Within optB86b-vdW, the (11-20) surface of TiCrC2 (R-3m) (4.4 Å film) (remark: doubtful: it includes the strain energy of another functional's geometry) is found to have a surface energy of 3.3 J/m2.
Bi substituting for Te (site 1 of 2) in SnGe2SeTe2 (Cm) (1 in 8) was studied in revPBE (remark: doubtful: it includes the strain energy of another functional's geometry), where its substitution energy equals 1.1 eV.
Within PBEsol+D3(BJ), SbInSeTe₂ (R3m) is found to have a calculated band gap of 0.0 eV.
Bi substituting for Mo (site 2 of 2) in MoN (P63/mmc) (1 in 16) was studied in DFT (LDA) (remark: doubtful: it includes the strain energy of another functional's geometry), where its substitution energy equals 6.1 eV.
A neutral S vacancy (site 3 of 3) in Hf2Sn2S3Se5 (Pm) (24-atom cell, from the pure elements) was studied in DFT (r2SCAN) (remark: doubtful: it includes the strain energy of another functional's geometry), where its defect formation energy equals 1.7 eV.
A neutral Cd-on-Zn antisite defect (CdZn) (site 2 of 4) in CdZn₂O₃ (Cm) (36-atom cell, from the pure elements) was studied in DFT (PBEsol), where its defect formation energy equals 1.0 eV.
ordered Mg₂.₅Zn₂.₅Au (Pm) was studied in DFT (PBE), where its density of states within about 0.4 eV of the Fermi level equals 0.326 states/eV per atom.
cristobalite-type GeO₂(0 0 1) (P4₁2₁2) (14.4 Å film) was studied in DFT (PBEsol), where its ionization energy equals 8.1 eV.
Within DFT (r2SCAN), Sb substituting for As in In2PAs (Pmn21) (1 in 8) is found to have a calculated widest gap near the Fermi level of 0.457 eV and a calculated gap between filled and empty levels of 0.457 eV.
The (11-20) surface of Al2CS (P3m1) (3.5 Å film) was studied in DFT (PBE), where its electron affinity equals 3.5 eV.
A 2D form of SnBiSbTe₄ (R3m) (1 layer) was studied in hybrid DFT (HSE06) (remark: doubtful), where its electron affinity equals 4.2 eV.
Within DFT (PBEsol), a neutral Ga vacancy in In3GaP4 (P-43m) (32-atom cell, from the pure elements) is found to have a defect formation energy of 4.4 eV.
Within PBE+D3(BJ), Al8As3PSb4 (R3m) is found to have a hole mass (harmonic mean over directions) of 0.212 m_e.
A 2D form of CdCl2-type CoCl₂ (3 layers) was studied in WC, where its electron affinity equals 6.0 eV.
Au₅CuSn₆(101̄0) (P3̄m1) (11.4 Å film) was studied in MACE-MPA-0 (machine-learned potential), where its surface energy equals 0.5 J/m2.
Within DFT (PBE), TiW₂(1 1 0) (C2/m) (7.8 Å film) is found to have a surface energy of 3.0 J/m2.